tetragonal CuPt2Ti (space group P4/mmm)
functional: r²SCAN+rVV10
bulk elastic modulus: 226 GPa

ZrSi2 (space group P6422)
functional: r2SCAN meta-GGA
bulk elastic modulus: 136 GPa

rhombohedral Cr3FeO8Zn2 (space group R-3m)
functional: r2SCAN meta-GGA
bulk elastic modulus: 196 GPa

ScMoGe (space group I4/mmm)
functional: r2SCAN meta-GGA
bulk elastic modulus: 136 GPa